Simulation summary

| crystal | space group | system | functional | DOS near EF (about ±0.4 eV) [states/eV per atom] |
|---|---|---|---|---|
| Cr3Te4 | C2/m | no spin | optB88-vdW | 1.050 |